Calculated properties

Ge5S7Se3 (P3m1), Sb substituting for Se (site 2 of 3), 1 in 12 by LDA (remark: doubtful: it includes the strain energy of another functional's geometry) → substitution energy 0.32 eV
stishovite (SiO2) (No. 136), (001) surface plane, 6.7 Å film by HSE06@PBE → ionization potential 8.24 eV [measured: SiO2 (amorphous): ionisation energy = 9.4 eV]
(10-10) WZ GaAs surface, 3.5 Å film by PBE0@PBE → calculated band gap 3.14 eV [measured: GaAs (phase not stated): band gap = 1.43 eV (low-temperature grown)]
IrTe2 (No. 12) by LDA (remark: doubtful: it includes the strain energy of another functional's geometry) → formation energy -0.23 eV per atom